* Ti(NMe2)4 adsorbed on fluorinated β-Ga2O3(010), with 2.9 terminal F and 8.7 bridging F per nm², adsorbed without dissociation, 0.73/nm²: rev-vdW-DF2//r2SCAN+rVV10 (remark: not checked against measurements; the surface is metastable, as it has a lower form) adsorption energy (negative if bound) -3.05 eV
* HCOOH on EtCp-precovered Rh(111) (1.9 EtCp/nm²), in-plane cell area 1.57 nm²: rev-vdW-DF2 (remark: this method missed its lab check on clean surfaces) adsorption energy (negative if bound) -0.64 eV
* trimethylchlorosilane (TMCS) adsorbed on clean Ru(101̄0), adsorbed without dissociation, 1.09/nm²: r2SCAN+rVV10 (remark: this method missed its lab check; at best metastable, as a reacted form is lower in r2SCAN+rVV10) adsorption energy (negative if bound) -1.15 eV
* RuCp2 adsorbed on α-cristobalite SiO2(101) with 4.9 OCH3 per nm², adsorbed without dissociation, 0.61/nm²: RPBE-D3//r2SCAN+rVV10 (remark: not checked against measurements; distant slab atoms move, so it may depend on the cell's size) adsorption energy (negative if bound) -0.55 eV